DFT results

[rSCAN] Mg2CdZnTe4 in P-4m2, at 6 GPa: volume = 29.3 Å³ per atom
[DFT (PBEsol)] monoclinic Ca2Hf3O8 in C2/m, no. 12, +2.25% shear strain between [100] and [010] (remark: without LO-TO splitting): highest-frequency Γ mode without LO–TO splitting = 648 cm-1
[hybrid DFT (HSE06)] NiAs-type niobium monosulfide in P6_3/mmc, no. 194, -2% uniaxial strain along [1-100]: D(E) averaged from about 0.2 eV below to about 0.2 eV above E_F = 0.542 states/eV per atom, average Fermi velocity = 6.677 10⁵ m/s, strain energy = 3.952 meV/atom, tension-positive uniaxial stress = -4.359 GPa
[DFT (PBEsol)] Ga5Al2SbAs6 in R3m: unit-cell edge length a = 4.053 Å, lattice parameter c = 69.48 Å, ρ = 4.908 g/cm^3, average nearest-neighbor distance = 2.464 Å, shortest Sb–neighbor distance in the first coordination shell = 2.555 Å, distance from Sb to its farthest first-shell neighbor = 2.635 Å